TASK gives a regular Si-Si bond with added F near the interface of SiO2 on relaxed Si0.5Ge0.5(001) (0.7 Å into the Si0.5Ge0.5 from interface 2) (remark: one site in one model; the passivant doesn't stay bonded at the defect; the same calculation in HSE06 missed its lab check) an E_t − E_v (+1/-1), Si0.5Ge0.5 of 0.18 eV.